First-principles data

[r2SCAN+U] MoNb2Ba3O9 [P-3m1, no. 164]: magnetic moment = 0.1 μB/atom
[r2SCAN+U] Ru2NiTlO8 [C2/m, no. 12]: magnetic moment = 0.1 μB/atom
[r²SCAN] PdNiO [P4/mmm, no. 123]: magnetic moment = 0.0 μB/atom
[r2SCAN+U+rVV10] MnRbSeCl6 [P1, no. 1]: magnetic moment = 0.4 μB/atom
[r²SCAN] InBa2O4 [I4/mmm, no. 139]: magnetic moment = 0.1 μB/atom
[r²SCAN] Fe3Al2Si [P63/mmc]: magnetic moment = 0.0 μB/atom
[r²SCAN] K3LiPtO4 [C2/c]: magnetic moment = 0.0 μB/atom
[r²SCAN] CoNi4Cu5 [C2/m]: magnetic moment = 0.4 μB/atom
[r²SCAN] Zr2CrS4 [C2/m, no. 12]: magnetic moment = 0.0 μB/atom
[r2SCAN+U] MoFe2Ba3O9 [P-3m1, no. 164]: magnetic moment = 0.0 μB/atom
[r²SCAN] Ni5RuZn4 [P4/mmm]: magnetic moment = 0.1 μB/atom
[r2SCAN+U] Rb2AgPuCl6 [I4/m]: magnetic moment = 0.5 μB/atom